DFT results

triclinic AsF4 in P1, No. 1, under 6 GPa
functional: evGW0@r2SCAN
calculated lowest direct bandgap: 8.882 eV

rhombohedral KNa2Au3P2 in R-3m, No. 166
functional: HSE06
calculated lowest direct bandgap: 1.213 eV

Mo3Ge2Si4 in C222
functional: HSE06
calculated lowest direct bandgap: 0.975 eV

tetragonal K2TeO4 in I4/mmm, No. 139, constrained to the Rb2TeO4 lattice
functional: r2SCAN
calculated lowest direct bandgap: 2.352 eV